First-principles data

Re3CoOs (P21/m)
functional: r2SCAN
energy of formation: -0.02 eV per atom

(OF₂)(PF₅) (Pmn2₁, orthorhombic)
functional: r²SCAN+rVV10
energy of formation: -1.89 eV per atom